Calculated properties

| formula | space group | system | experimental value | functional | remark | result |
|---|---|---|---|---|---|---|
| YPt₂In | - | (010) film, slab thickness of about 9 Å, indexed in the ordered cell, In atoms nearest the surface replaced with Cd | - | HISS | - | density of states within about 0.2 eV of the Fermi energy 0.411 states/eV per atom |
| Fe4Ge | I4/m | (110) surface, 13.1 Å film | - | HSE06 | - | density of states within about 0.2 eV of the Fermi energy 0.376 states/eV per atom; spin polarisation near the Fermi level -26.16 %; maximum local spin moment 3.125 Bohr magnetons |
| NaCl-type gallium monotelluride | - | (110) slab, thickness t = 8.2 Å | - | HSE06 | - | density of states within about 0.2 eV of the Fermi energy 0.301 states/eV per atom |
| aluminium antimonide | Cm, monoclinic | (010) slab, thickness t = 6.4 Å | - | r2SCAN | doubtful | density of states within about 0.2 eV of the Fermi energy 0.230 states/eV per atom |
| ScPd₇As₂ | I4/mmm, tetragonal | (100) slab, thickness t = 8.0 Å | - | PBEsol | - | density of states within about 0.2 eV of the Fermi energy 0.410 states/eV per atom |
| Co₈Cu | I4/mmm, tetragonal | (001) slab, thickness t = 3.5 Å | - | r2SCAN | - | density of states within about 0.2 eV of the Fermi energy 0.657 states/eV per atom; spin polarisation near the Fermi level -57.84 %; maximum local spin moment 2.003 Bohr magnetons |
| ScZrTiAl | P4/nmm, tetragonal | (100) slab, thickness t = 4.2 Å | - | MS1 | - | density of states within about 0.2 eV of the Fermi energy 1.370 states/eV per atom |
| Ag₃Br₂Cl₂ | P1̄, triclinic | - | - | r2SCAN+SOC | - | density of states within about 0.2 eV of the Fermi energy 0.302 states/eV per atom |
| cobalt monoaluminide | P2₁3, cubic | (001) slab, thickness t = 4.5 Å | - | LDA | - | density of states within about 0.2 eV of the Fermi energy 0.686 states/eV per atom |
| CaPd2SiP | I4mm | (100) surface, 6.2 Å film | - | r2SCAN | - | density of states within about 0.2 eV of the Fermi energy 0.461 states/eV per atom |
| Ti₂Si | I4/mcm, tetragonal | (100) slab, thickness t = 15.2 Å | - | PBEsol | - | density of states within about 0.2 eV of the Fermi energy 0.729 states/eV per atom |
| YNi₂CuGa₄ | R3̄m, rhombohedral | - | - | r2SCAN+rVV10 | - | density of states within about 0.2 eV of the Fermi energy 0.413 states/eV per atom |
| CaPd₂Sn | - | (001) film, approximately 11 Å thick, indexed in the unit cell of the ordered structure | - | N12 | - | density of states within about 0.2 eV of the Fermi energy 0.397 states/eV per atom |
| TbRh₂Ge₂ | I4/mmm, tetragonal | - | ordered moment = 9.4 μB (for Tb) | PBEsol+SOC | - | density of states within about 0.2 eV of the Fermi energy 1.781 states/eV per atom; maximum local spin moment 5.644 Bohr magnetons; highest atom-resolved orbital moment mL in absolute value 1.707 Bohr magnetons |
| MgY2Sc | - | (110) film, about 7 Å thick, with Al for the outermost Mg | - | HSE06 | - | density of states within about 0.2 eV of the Fermi energy 0.641 states/eV per atom |
| Y₃Se₂ | R3̄m, rhombohedral | - | - | PBEsol | - | density of states within about 0.2 eV of the Fermi energy 0.934 states/eV per atom |